DFT results

According to r²SCAN+rVV10, Eu4AsSe3 [I4/mmm] has an optical absorption per unit volume of a small spherical particle in water between 400 and 700 nm of 7.5 μm²/μm³ and an optical absorption per unit volume of a small spherical particle in water between 700 and 1350 nm of 5.0 μm²/μm³.
At the r²SCAN level, RhNb3N [Cmcm] shows an optical absorption per unit volume of a small spherical particle in water between 400 and 700 nm of 12 μm²/μm³ and an optical absorption per unit volume of a small spherical particle in water between 700 and 1350 nm of 3.8 μm²/μm³.